Calculated properties

## calcium iridium silicide (CaIrSi3) (I4mm, tetragonal)
PET-OMAD-S (machine-learned potential) results
shear modulus (Hill average): 35.86 GPa
Young's modulus (Hill average): 96.93 GPa
elastic constant C11: 128.1 GPa
elastic constant C12: 89.93 GPa
elastic constant C13: 92.82 GPa
elastic constant C33: 190.8 GPa